Na₄BaAs₂ [#166], (10-10) in-plane biaxial strain of +2% by GLLB-SC -> calculated energy gap 1.90 eV
Cd2FeHgTe4 [Pmm2], +0.75% uniaxial strain along [010] by r2SCAN meta-GGA -> magnetic moment per atom 0.00 Bohr magnetons per atom
La2AsTe [Cmme] by r2SCAN meta-GGA -> Debye temperature (elastic) 247.0 K
C₂₆H₈I₂F₁₄N₂O₄ [#2] by rVV10 -> bulk elastic modulus 14 GPa
PtAg₇ [#225] by rMS-RPBEl (remark: doubtful: it includes the strain energy of another functional's geometry) -> heat of formation 0.00 eV/atom
VNi6Si [P4/mmm], -1.6% uniaxial strain along [100] by r2SCAN meta-GGA -> density of states within about 0.2 eV of the Fermi energy 0.710 states/eV per atom, energy difference ΔE with respect to the unstrained lattice 1.676 meV per atom, uniaxial stress (+ tensile, − compressive) -3.066 GPa
ordered Sn₀.₂₅Ge₀.₁₂₅Si₀.₆₂₅ [#44] by r2SCAN meta-GGA -> a 8.146 Å, b-axis length 8.147 Å, unit cell dimension c 11.52 Å, density 3.913 g/cc, average distance from each atom to its closest neighbor 2.441 Å
BaVS₃ [#221] by GGA-PBEsol -> magnetic moment per atom 0.07 Bohr magnetons per atom
ReFeGe [#194] by DFT-LDA -> density of states within about 0.2 eV of the Fermi energy 1.345 states/eV per atom, spin polarisation near the Fermi level -7.90 %, highest spin magnetic moment among all atomic sites 1.432 μB
IrAgZnGa [#216] by RPA@r²SCAN (remark: doubtful: it includes the strain energy of another functional's geometry) -> heat of formation -0.15 eV/atom
ordered Ga₀.₅Al₀.₅Sb [#160] by revTPSS -> hole eff. mass (directional harmonic avg.) 0.101 m₀
Sc4ZrAg [P4/mmm] by HSE06 hybrid DFT -> calculated energy gap 0.00 eV
Bi₃S₃O₂ [#139] by HSE06+D3 -> calculated minimum direct energy gap 0.827 eV
HfZrPt₂Pd₄ [#123] by MACE-MPA-0 (machine-learned potential) (remark: without LO-TO splitting) -> highest phonon wavenumber at q = 0 (without LO–TO splitting) 199 1/cm
Ba₂NiP₂ [#139], at p = 3 GPa by GGA-PBEsol (remark: doubtful: the average over energy may be far from the value at the Fermi level itself, and can even change the other way) -> density of states within about 0.2 eV of the Fermi energy 0.917 states/eV per atom
Ni3AgCu2In2 [R3m] by MACE-MPA-0 (machine-learned potential) -> volume per atom 14.4 Å³ per atom